Simulation summary

Ir_{Si} in zinc blende GeSi in F-43m (ordered model, charge +1) was studied in DFT-r2SCAN, where its Ir self-force constant (same in all directions) equals 17.1 eV/Å².